Q: What does PBEsol ΔSCF on r2SCAN+rVV10 geometries give for a surface Ir atom (bonded to 9 Ir, and to C of the adsorbate; 0.1 Å above the adsorbate-free surface's top heavy atom) beside the adsorbed product of the step AlMe2(OiPr) → AlMe(OiPr)* + Me* on adsorbate-free Ir (111) facet (surface coverage 0.98 nm⁻²) (remark: its lab check passed, but had no case like this; the product may have lower forms)?
A: The Ir 4f7/2 core-level binding energy (CLBE, Fermi-level reference, aligned to one measured peak) is 60.50 eV and the iridium 4f7/2 core-electron binding energy shift (ΔCEBE) from the same level in the substrate is -0.31 eV.